When an In atom (neighbours O at 2.08, 2.17, 2.18, 2.19 and 2.22 Å; nearest metal Zn at 2.92 Å; 2.35 Å from the defect) at an O vacancy (charge +1; the missing O was bonded to 2 In, 1 Ga and 1 Zn; nearest metals Ga at 1.7 Å, In at 2.4 Å, Zn at 2.6 Å, In at 2.8 Å and Zn at 3.2 Å) in amorphous InGaZnO4 is calculated with r²SCAN (remark: not checked against measurements; a learned potential made the glass; this method's Ga and In couplings were 30 to 70% too small in two measured radicals; the isotropic part lacks core polarization; this form is never the stable one in HSE06), the Fermi contact term for ¹¹⁵In is 496 MHz, the principal ¹¹⁵In hyperfine coupling constant of least magnitude is 475 MHz, the ¹¹⁵In hyperfine coupling tensor principal component (intermediate in magnitude) is 477 MHz and the ¹¹⁵In hyperfine coupling tensor principal component (largest in magnitude) is 536 MHz. When the surface reaction CH3N(ads) → CH3(ads) + N(ads) on ε-TaN(10-11) with N termination is calculated with optB88-vdW//rev-vdW-DF2 (remark: not checked against measurements), the ΔE of reaction with adsorbates at infinite separation is -0.31 eV. We ran r2SCAN on HSE06 geometries on Ge on Al's site next to interstitial H in α-Al2O3 (R-3c) (charge -1, spin 1/2, about C3 symmetry, nucleus: O with 4 Al at 1.88 to 1.99 Å and 1 H at 2.05 Å, 3.1 Å from the atom with the most spin, mean of 3 alike) and found that its quadrupolar coupling constant χ of oxygen-17 is 2.61 MHz and its Voronoi spin population of the atom is 0.009 electrons. When an O atom (bonded to 2 In and 2 Zn; 3.16 Å from the defect) at interstitial H (charge -1; as a hydroxyl; nearest metals Zn at 2.5 Å, In at 2.6 Å, In at 2.7 Å, Zn at 2.8 Å and In at 2.8 Å) in a-InZnO (In:Zn = 1:1) is calculated with r²SCAN (remark: not checked against measurements; a learned potential made the glass; it may ionize in a larger cell; metals trap two of the electrons, and in HSE06 such forms are almost never as stable as charge +1; includes a lasting rearrangement of the glass; without the cell's charged background, about 0.2 eV higher per unit of positive charge; with the core hole its sign may differ), the ΔEB(O 1s, initial state) with respect to the pristine-film O average is 0.11 eV and the O 1s binding energy shift in the initial-state approximation, relative to the same atom without the defect is -0.14 eV. We ran PBEsol + Boltzmann transport with a constant relaxation time on ReHfSi (P-62m) (r2SCAN structure) (remark: the same calculation in r2SCAN missed its lab check on Hall coefficients for a constant mean free path; so anisotropic that a polycrystal's value can lie far from the mean) and found that its low-field ordinary Hall constant at 295 K for a field applied along the a direction (positive if hole-like) is 7.80 ×10⁻¹⁰ m³/C, its RH (ordinary, B → 0, B ∥ c, T = 295 K, negative if electron-like) is 26.3 ×10⁻¹⁰ m³/C and its direction-averaged initial slope dρ_H/dB of the ordinary Hall resistivity at 295 K (negative if electron-like) is 14.0 ×10⁻¹⁰ m³/C. We ran HSE on germanium-site titanium (Ti_Ge) in α-GeTe and found that its d_min(Ti–Te), q = +1 is 2.85 Å, its displacement of Ti from the lattice site in charge state +1 is 0.33 Å, its d_min(Ti–Te), q = 0 is 2.88 Å and its displacement of Ti from the lattice site in charge state 0 is 0.21 Å. We ran r2SCAN ΔSCF on r2SCAN+rVV10 geometries on a C atom (in a molecule with no bond to the surface; bonded to 3 H and C; 3.5 Å above the adsorbate-free surface's top heavy atom; one of 2 alike) of intact adsorbed (3-aminopropyl)triethoxysilane on CH3-terminated amorphous SiO2 (4.1 Si-CH3 nm⁻²) (coverage 0.69 per nm²) (remark: its lab check passed, but had no case like this; one small patch, and a learned potential made the glass) and found that its C 1s XPS peak position on a binding-energy scale zeroed at the adsorbate-free surface's vacuum level and calibrated with one measured line is 290.13 eV. We ran ωB97X-D3(BJ) on gaseous TiF3 (name: titanium trifluoride) and found that its harmonic vibrational frequency of mode 1 of 6 (ascending order) is 111 cm^-1, its harmonic vibrational frequency of mode 2 of 6 (ascending order) is 175 cm^-1, its harmonic vibrational frequency of mode 3 of 6 (ascending order) is 178 cm^-1, its harmonic vibrational frequency of mode 4 of 6 (ascending order) is 659 cm^-1, its harmonic vibrational frequency of mode 5 of 6 (ascending order) is 760 cm^-1 and its harmonic vibrational frequency of mode 6 of 6 (ascending order) is 761 cm^-1. We ran rev-vdW-DF2 on the H-transfer step from adsorbed CH3CHCHC to the Ir(111) surface, CH3CHCHC* → CH2CHCHC* + H* (remark: not checked against measurements) and found that its ΔE of reaction with adsorbates at infinite separation is -0.19 eV. When the metal atom (of those within 4 Å) whose 1s level changes most at an O vacancy (charge +2) in a-InGaZnO (In:Ga:Zn = 10:1:1) is calculated with r2SCAN ΔSCF (remark: not checked against measurements; a learned potential made the glass; without the cell's charged background, about 0.2 eV higher per unit of positive charge; some sites aren't minima in HSE06; some sites include a lasting rearrangement of the glass), the In 3d BE shift vs. the defect-free film's In mean (average of 16 In sites) is 0.40 eV, the ΔEB(In 3d) relative to the In average in the defect-free film (minimum of 16 In sites) is -0.07 eV and the In 3d chemical shift with respect to the average In 3d binding energy in the defect-free film, highest of 16 sites where that atom is indium is 0.96 eV. We ran DD-PBE0 on oxygen vacancy in amorphous In–Ga–Zn–O (In:Ga:Zn = 2:1:1) (171-atom sample no. 7) (remark: a learned potential made the glass; not checked against measurements) and found that its depth of the thermodynamic transition level ε(+2/0) below the CBM, using the most stable site for each charge is 0.07 eV. We ran r2SCAN + one-dimensional multiphonon theory with HSE06 coupling on Pb on Hf's site in monoclinic HfO2 (P21/c) (net spin 0 μB at charge 0 and 1 μB at charge -1) (remark: one charge is never the lowest (negative U); the host also self-traps holes; other routes probably dominate; such values missed their lab check badly, and real capture can be far faster) and found that its direct nonradiative multiphonon hole capture cross section at room temperature, initial charge state -1 is 1e-23 cm². When the aqueous cleavage of the Si-N bond of Si(NH2)3-NHSiH3 (a cluster model of silicon nitride) by water (helped by F⁻) (3 further explicit waters, etchant at 1 mol/L, associative path) is calculated with r2SCAN-D4/SMD//B3LYP-D4 (remark: this method missed its lab check; in ωB97M-V/SMD it lies below a neighboring minimum, so is no barrier from that side), the ΔG‡ for H transfer via TS3 measured from the separated reactants at 25 °C is 31.9 kJ/mol and the relative Gibbs energy of TS4 (Si-N bond breaking, 25 °C, separated reactants set to zero) is 35.6 kJ/mol. We ran r2SCAN+rVV10 on the reaction O-InMe2* + H2O → O-InMe(OH)* + CH4 (co-reactant's ligand exchange; following O-H* + InMe3 → O-InMe2* + CH4; the grafted In is bonded to one O and one OH of the surface) on hydroxylated bixbyite In2O3(111) (3.4 bridging OH nm⁻²) (1.78 nm² cell) and found that its Bader charge of reacting In (TS) is 1.62 e, its Bader charge of reacting C (TS) is -0.46 e, its Bader charge of reacting O (TS) is -1.23 e and its Bader charge of reacting H (TS) is 0.44 e. We ran HSE on a fluorine interstitial defect (F_i) in C (Fd-3m) (neutral, 1 unpaired electron) (remark: from a small supercell, whose images affect the defect strongly) and found that its shortest F–C interatomic distance is 1.27 Å, its d(F–C) for the 2nd closest C atom is 1.56 Å, its 3rd shortest F–C interatomic distance is 1.89 Å and its F–C distance (4th to 5th nearest C atoms) is 1.97 Å. When the fragmentation of adsorbed SiH2OCH3 into CH3O and SiH2 adspecies on Si-terminated NbSi2(10-12) is calculated with optB88-vdW//rev-vdW-DF2 (remark: the same calculation in rev-vdW-DF2 missed its lab check; the surface itself rearranges), the forward activation barrier from the adsorbed reactant is 0.23 eV.